First-principles data

When a PtCu8(001) slab [I4/mmm] (3.6 Å thick layer) is calculated with HSE06 (remark: doubtful), the WF is 4.79 eV. When a Hg2SiS4(101) slab [I-42m] (10.1 Å thick layer) is calculated with LDA (remark: doubtful: it includes the strain energy of another functional's geometry), the surface energy σ is 0.29 J/m². When Ir_Cu in 2H-ScCuO2 [P63/mmc] (1/8 substitution) is calculated with MACE-MPA-0 (machine-learned potential), the substitutional energy is 2.53 eV. When La3MnGaS7 [P63] is calculated with MACE-MPA-0 (machine-learned potential) (remark: not the ground state), the C44 is 31.97 GPa, the ν (Hill average) is 0.282, the longitudinal sound velocity vl (polycrystalline) is 4.258 km/s, the transverse acoustic velocity vT in polycrystalline form is 2.347 km/s and the θD from the mean sound velocity is 272.7 K. We ran r2SCAN on a CaMgPt2Al2(10-10) slab [P-3m1] (3.8 Å thick layer) and found that its surface energy σ is 1.64 J/m². When the (001) surface of NbNi2 [Cmcm] (11.0 Å film) is calculated with HSE06 (remark: doubtful: it includes the strain energy of another functional's geometry), the surface energy σ is 2.12 J/m². We ran TM on neutral V_O (3-fold site) in Sc6NbO12 [R-3] (supercell size: 38 atoms, reference: pure elements) (remark: doubtful: it includes the strain energy of another functional's geometry) and found that its formation energy is -0.49 eV. We ran r2SCAN+D3(BJ) on neutral V_Ag (site 1 of 2) in Y4Ag3Ga [R-3m] (supercell size: 32 atoms, reference: pure elements) and found that its formation energy is 1.53 eV.